When AuCuGa2Se4 (I-4, #82) is calculated with SevenNet-l3i5 (machine-learned potential), the isotropic shear modulus μ (Hill approximation) is 16.55 GPa, the Young's modulus (Voigt–Reuss–Hill average) is 45.26 GPa, the stiffness matrix element C11 is 72.60 GPa, the stiffness matrix element C12 is 49.58 GPa, the stiffness matrix element C13 is 49.01 GPa and the stiffness matrix element C33 is 70.63 GPa.

When GaIn5P2Sb4 (Cm, #8) is calculated with DFT (PBEsol), the isotropic shear modulus μ (Hill approximation) is 24.35 GPa, the Young's modulus (Voigt–Reuss–Hill average) is 62.78 GPa, the maximum zone-centre vibrational frequency of the computational cell is 311.7 1/cm, the ν_VRH is 0.289, the Vickers hardness H_V from an empirical formula is 3.676 GPa and the longitudinal wave speed c_L in a polycrystal is 3.880 km s⁻¹.

We ran MACE-MPA-0 (machine-learned potential) on Cd3O8Zn (R-3, #148) and found that its isotropic shear modulus μ (Hill approximation) is 36.45 GPa, its Young's modulus (Voigt–Reuss–Hill average) is 99.30 GPa, its maximum zone-centre vibrational frequency of the computational cell is 758.0 1/cm, its mixing enthalpy with respect to Pa-3 ZnO2 and Pa-3 CdO2 is 15.99 meV/atom, its ν_VRH is 0.362 and its longitudinal wave speed c_L in a polycrystal is 5.299 km s⁻¹.

When AgCd2CuGa2Se6 (P1, #1) is calculated with DFT (PBEsol), the isotropic shear modulus μ (Hill approximation) is 19.32 GPa, the Young's modulus (Voigt–Reuss–Hill average) is 52.28 GPa, the maximum zone-centre vibrational frequency of the computational cell is 261.8 1/cm, the mixing enthalpy with respect to Cm AgCdGaSe3 and Cm CuCdGaSe3 is 3.766 meV/atom, the ν_VRH is 0.353 and the longitudinal wave speed c_L in a polycrystal is 3.865 km s⁻¹.

When Al6NbNi4W (C2/m, #12) is calculated with PET-OMat-S (machine-learned potential), the isotropic shear modulus μ (Hill approximation) is 74.46 GPa, the Young's modulus (Voigt–Reuss–Hill average) is 192.2 GPa, the ν_VRH is 0.291, the longitudinal wave speed c_L in a polycrystal is 6.066 km s⁻¹, the polycrystalline shear wave velocity is 3.295 km s⁻¹ and the Debye temperature derived from elastic moduli is 458.7 K.

When Au2RhTa (P4/mmm, #123) is calculated with PET-OMAD-S (machine-learned potential) (remark: doubtful: it relaxed to a cell whose proportions differ from the given one's by over 8%), the isotropic shear modulus μ (Hill approximation) is 31.00 GPa, the Young's modulus (Voigt–Reuss–Hill average) is 88.82 GPa, the stiffness matrix element C11 is 252.9 GPa, the stiffness matrix element C12 is 211.8 GPa, the stiffness matrix element C13 is 205.3 GPa and the stiffness matrix element C33 is 231.3 GPa.

We ran PET-OMAD-S (machine-learned potential) on AgCuTl2S4 (I-4) and found that its isotropic shear modulus μ (Hill approximation) is 17.37 GPa, its Young's modulus (Voigt–Reuss–Hill average) is 47.58 GPa, its stiffness matrix element C11 is 71.53 GPa, its stiffness matrix element C12 is 53.14 GPa, its stiffness matrix element C13 is 55.75 GPa and its stiffness matrix element C33 is 76.04 GPa.

When B2LaNRh2 (I4/mmm, #139) is calculated with MACE-MPA-0 (machine-learned potential), the isotropic shear modulus μ (Hill approximation) is 86.13 GPa, the Young's modulus (Voigt–Reuss–Hill average) is 225.7 GPa, the stiffness matrix element C11 is 271.0 GPa, the stiffness matrix element C12 is 165.7 GPa, the stiffness matrix element C13 is 133.5 GPa and the stiffness matrix element C33 is 385.2 GPa.

When CaO3Pd (P6322, #182) is calculated with SevenNet-l3i5 (machine-learned potential), the isotropic shear modulus μ (Hill approximation) is 43.22 GPa, the Young's modulus (Voigt–Reuss–Hill average) is 112.4 GPa, the stiffness matrix element C11 is 120.4 GPa, the stiffness matrix element C12 is 58.04 GPa, the stiffness matrix element C13 is 61.94 GPa and the stiffness matrix element C33 is 301.5 GPa.

We ran optB88-vdW on Mg2Se4Si (Fd-3m, #227) and found that its isotropic shear modulus μ (Hill approximation) is 29.93 GPa, its Young's modulus (Voigt–Reuss–Hill average) is 77.36 GPa, its stiffness matrix element C11 is 90.06 GPa, its stiffness matrix element C12 is 47.98 GPa, its stiffness matrix element C44 is 37.91 GPa and its ν_VRH is 0.292.

When AlGa3N2P2 (P3m1, #156) is calculated with MACE-MPA-0 (machine-learned potential), the isotropic shear modulus μ (Hill approximation) is 40.15 GPa, the Young's modulus (Voigt–Reuss–Hill average) is 103.8 GPa, the stiffness matrix element C11 is 133.1 GPa, the stiffness matrix element C12 is 53.71 GPa, the stiffness matrix element C13 is 52.00 GPa and the stiffness matrix element C33 is 171.2 GPa.

We ran MACE-MPA-0 (machine-learned potential) on Cu2SnSb (R3m) and found that its isotropic shear modulus μ (Hill approximation) is 12.99 GPa, its Young's modulus (Voigt–Reuss–Hill average) is 36.43 GPa, its stiffness matrix element C11 is 72.66 GPa, its stiffness matrix element C12 is 52.40 GPa, its stiffness matrix element C13 is 55.44 GPa and its stiffness matrix element C33 is 96.92 GPa.

When Cd3S4Se2Sn3 (P3m1, #156) is calculated with r2SCAN meta-GGA, the isotropic shear modulus μ (Hill approximation) is 28.78 GPa, the Young's modulus (Voigt–Reuss–Hill average) is 75.35 GPa, the stiffness matrix element C11 is 101.3 GPa, the stiffness matrix element C12 is 47.41 GPa, the stiffness matrix element C13 is 48.98 GPa and the stiffness matrix element C33 is 98.43 GPa.

When GaTaO4 (Cmmm) is calculated with PET-MAD-S 1.6 (machine-learned potential), the isotropic shear modulus μ (Hill approximation) is 111.4 GPa, the Young's modulus (Voigt–Reuss–Hill average) is 284.9 GPa, the ν_VRH is 0.279, the longitudinal wave speed c_L in a polycrystal is 6.720 km s⁻¹, the polycrystalline shear wave velocity is 3.724 km s⁻¹ and the Debye temperature derived from elastic moduli is 558.1 K.

We ran DFT (PBEsol) on Ba2CdSeO6 (Fm-3m) and found that its isotropic shear modulus μ (Hill approximation) is 62.78 GPa, its Young's modulus (Voigt–Reuss–Hill average) is 161.8 GPa, its stiffness matrix element C11 is 215.1 GPa, its stiffness matrix element C12 is 83.86 GPa, its stiffness matrix element C44 is 60.97 GPa and its ν_VRH is 0.289.

We ran SevenNet-l3i5 (machine-learned potential) on ErI6K2Rb (R3, #146) and found that its isotropic shear modulus μ (Hill approximation) is 1.89 GPa, its Young's modulus (Voigt–Reuss–Hill average) is 5.13 GPa, its stiffness matrix element C11 is 8.66 GPa, its stiffness matrix element C12 is 5.43 GPa, its stiffness matrix element C13 is 5.15 GPa and its stiffness matrix element C33 is 6.98 GPa.